First-principles data

With optB88-vdW//rev-vdW-DF2, we obtain for cymene adsorbed on Ru(10-15) (cymene: p-cymene) (remark: the same calculation in rev-vdW-DF2 missed its lab check) an adsorption energy (negative if bound) of -2.76 eV and a formation energy (against CH4(g) and H2(g)) of 5.78 eV.